First-principles data

- N1 Se1 Ti1 Zr1 (space group No. 187): BEEF-vdW density of states within about 0.2 eV of the Fermi level 0.445 states/eV per atom
- WRu2Ni (space group P4/mmm), -1% uniaxial strain along [001]: r2SCAN meta-GGA density of states within about 0.2 eV of the Fermi level 0.516 states/eV per atom, mean Fermi velocity 5.067 10⁵ m/s, energy relative to the unstrained cell 0.925 meV/atom, uniaxial stress, positive in tension -2.359 GPa